Computed values

According to r2SCAN meta-GGA, laurionite-type lead hydroxide bromide has an energy separation between the two highest valence bands of 0.06 eV.